{"compound": "Ag4Al3", "space_group": "P1", "system": "neutral Ag vacancy (site 3 of 4), 28-atom cell, Al-rich", "method": "HSE06 hybrid DFT", "remark": "doubtful: it includes the strain energy of another functional's geometry", "ΔE_f [eV]": 0.6}
{"compound": "barium scandium bismuth oxide (Ba4ScBi3O12)", "space_group": "#229", "system": "point defect V(O)^× (next to 2 Bi), 40-site supercell, all Δμ = 0 relative to the elemental phases", "method": "r2SCAN meta-GGA", "ΔE_f [eV]": 1.7}
{"compound": "Zr2AuAg intermetallic", "space_group": "#99", "system": "point defect Zr(Au)^×, 32-site supercell, all Δμ = 0 relative to the elemental phases", "method": "HSE06 hybrid DFT", "remark": "doubtful: it includes the strain energy of another functional's geometry", "ΔE_f [eV]": 2.6}
{"compound": "WMo11 intermetallic", "space_group": "#71", "system": "point defect V(Mo)^× (site 1 of 5), W-rich limit, 24-atom supercell", "method": "PET-OMat-S (machine-learned potential)", "ΔE_f [eV]": 3.0}